Q: What does r2SCAN ΔSCF give for the $\mathrm{H_{i}}$-$\mathrm{Mo_{W}}$ complex in tungstenite (WS$_{2}$) [P6$_{3}$/mmc] (2H polytype, at the measured lattice, charge -1, atom: Mo with 6 S at 2.37 to 2.73 Å, part of the defect) (remark: such values missed their lab check, which had only other elements)?
A: The Mo 3d core-level binding energy shift relative to substitutional Mo on the W site in charge state 0 is -1.22 eV, the initial-state Mo 3d binding-energy shift with respect to the Mo_W defect with charge 0 is -1.09 eV and the final-state screening term in ΔE$_{B}$(Mo 3d) relative to Mo_W(q = 0) is -0.13 eV.